Computed values

| compound | space group | system | theory | remark | result |
|---|---|---|---|---|---|
| strontium hafnium platinum oxide (Sr2HfPtO6) | C2/m | +3% (001) biaxial strain, out-of-plane dimension fixed | GGA-PBEsol | - | energy relative to the unstrained cell 26.15 meV/atom; mean in-plane stress, positive in tension 10.27 GPa |
| intermetallic AuSn2 | Pnnm | under biaxial strain of +4.5% in the (010) plane | rev-vdW-DF2 | doubtful | energy relative to the unstrained cell 7.127 meV/atom |
| BaCu2O2 | I41/amd | +3% shear strain between [100] and [001] | rigid-ion Morse (force field) | - | energy relative to the unstrained cell 0.679 meV/atom; shear stress 0.451 GPa |
| SrMg2N2 | P-3m1 | +1.5% uniaxial strain along [1-100], other dimensions held | r²SCAN | - | energy relative to the unstrained cell 1.889 meV/atom; uniaxial stress, positive in tension 2.959 GPa |
| AsBiO6Sr | P312 | under biaxial strain of +2.4% in the (0001) plane | BLYP | - | energy relative to the unstrained cell 11.98 meV/atom; mean in-plane stress, positive in tension 5.216 GPa |
| RbPtO6Cl | P312 | +1% uniaxial strain along [0001], other dimensions held | r²SCAN | - | energy relative to the unstrained cell 0.312 meV/atom; uniaxial stress, positive in tension 0.664 GPa |
| CdBeZn2S4 | P3m1 | +6.75% shear strain between [1-100] and [0001] | r²SCAN | - | energy relative to the unstrained cell 7.034 meV/atom; shear stress 1.691 GPa |
| zinc-blende ZnTe | - | +0.8% [111] uniaxial strain | r²SCAN | - | energy relative to the unstrained cell 0.468 meV/atom; uniaxial stress, positive in tension 0.657 GPa |
| SiSn | P6_3mc | under biaxial strain of -2% in the (0001) plane | GFN1-xTB (tight binding) | - | energy relative to the unstrained cell 7.357 meV/atom; mean in-plane stress, positive in tension -2.170 GPa |
| CdZn7Se2Te6 | Pmm2 | -1.6% biaxial strain in the (010) plane | MACE-MPA-0 (machine-learned potential) | - | energy relative to the unstrained cell 3.887 meV/atom; mean in-plane stress, positive in tension -1.338 GPa |
| Hg3SSe2 | P3m1 | -1.6% [11-20] uniaxial strain | r²SCAN | - | energy relative to the unstrained cell 0.783 meV/atom; uniaxial stress, positive in tension -0.583 GPa |
| Cd3STe3Zn | Pmm2 | -1% [001] uniaxial strain | GGA-PBEsol | - | energy relative to the unstrained cell 0.249 meV/atom; uniaxial stress, positive in tension -0.264 GPa |
| hafnium tungstate | P-3m1 | under biaxial strain of +0.8% in the (0001) plane | rVV10 | doubtful: it relaxed to a cell whose proportions differ from the given one's by over 8% | energy relative to the unstrained cell 0.554 meV/atom; mean in-plane stress, positive in tension 0.670 GPa |
| BrCl2HRb4 | P2/m | +1% [100] uniaxial strain | r²SCAN | - | energy relative to the unstrained cell 0.173 meV/atom; uniaxial stress, positive in tension 0.154 GPa |
| zinc-blende ZnSe | - | +3.38% shear deformation between [110] and [001] | PBEsol+D3(BJ) | - | energy relative to the unstrained cell 3.128 meV/atom; shear stress 1.369 GPa |
| BGa2P3 | P3m1 | under biaxial strain of -2.25% in the (0001) plane | PET-OMat-S (machine-learned potential) | - | energy relative to the unstrained cell 11.41 meV/atom; mean in-plane stress, positive in tension -4.769 GPa |
| Ga2SSi | I-42d | -1% [100] uniaxial strain | PET-OMat-S (machine-learned potential) | - | energy relative to the unstrained cell 0.458 meV/atom; uniaxial stress, positive in tension -0.659 GPa |
| magnesium zinc sulfide (Mg2Zn3S5) | R3m | +3.38% shear deformation between [1-100] and [11-20] | PBEsol+D3 | - | energy relative to the unstrained cell 1.873 meV/atom; shear stress 0.856 GPa |
| antifluorite dicalcium stannide | - | +2% [001] uniaxial strain | TM | - | energy relative to the unstrained cell 2.507 meV/atom; uniaxial stress, positive in tension 1.268 GPa |
| indium gallium nitride (InGaN2) | I-42d | under biaxial strain of +1% in the (001) plane | GFN1-xTB (tight binding) | - | energy relative to the unstrained cell 1.102 meV/atom; mean in-plane stress, positive in tension 1.164 GPa |
| Al2Bi3GaH3Rb3 | R3 | +1% [1-100] uniaxial strain | SevenNet-0+D3(BJ) (machine-learned potential) | - | energy relative to the unstrained cell 0.193 meV/atom; uniaxial stress, positive in tension 0.220 GPa |
| SrBiBS4 | C2/m | -2.4% biaxial strain in the (100) plane | GGA-PBEsol | - | energy relative to the unstrained cell 8.161 meV/atom; mean in-plane stress, positive in tension -2.605 GPa |
| silver aluminium oxide | Pna2_1 | -3.6% (001) biaxial strain, out-of-plane dimension fixed | r²SCAN | - | energy relative to the unstrained cell 27.87 meV/atom; mean in-plane stress, positive in tension -10.42 GPa |
| barium strontium oxide (BaSrO4) | Cmmm | under biaxial strain of +1% in the (100) plane | PBEsol+D3 | - | energy relative to the unstrained cell 1.747 meV/atom; mean in-plane stress, positive in tension 1.802 GPa |
| As2BrCa4I | R-3m | +3% shear deformation between [11-20] and [1-100] | LDA | - | energy relative to the unstrained cell 2.203 meV/atom; shear stress 0.849 GPa |
| hafnium zirconate | Pc | under biaxial strain of +0.5% in the (001) plane | r²SCAN | - | energy relative to the unstrained cell 0.796 meV/atom; mean in-plane stress, positive in tension 2.252 GPa |
| francium potassium fluoride (FrKF2) | R-3m | under biaxial strain of -3.6% in the (0001) plane | r²SCAN | - | energy relative to the unstrained cell 9.307 meV/atom; mean in-plane stress, positive in tension -1.823 GPa |
| As3Ga3In2P2 | Imm2 | under biaxial strain of +1% in the (001) plane | GGA-PBEsol | - | energy relative to the unstrained cell 1.472 meV/atom; mean in-plane stress, positive in tension 0.984 GPa |
| sodium silver chloride (Na2AgCl3) | Immm | under biaxial strain of +1% in the (001) plane | GGA-PBEsol | - | energy relative to the unstrained cell 0.671 meV/atom; mean in-plane stress, positive in tension 0.501 GPa |
| OPdRb2Se | Imm2 | +1.8% shear deformation between [010] and [001] | PET-OMat-S (machine-learned potential) | - | energy relative to the unstrained cell 0.136 meV/atom; shear stress 0.097 GPa |
| AgAl3As2Te2 | P-4m2 | under biaxial strain of -1.6% in the (100) plane | r²SCAN | - | energy relative to the unstrained cell 5.070 meV/atom; mean in-plane stress, positive in tension -1.929 GPa |
| orthorhombic copper germanium selenide | - | under biaxial strain of -1% in the (001) plane | HSE | - | energy relative to the unstrained cell 1.074 meV/atom; mean in-plane stress, positive in tension -0.795 GPa |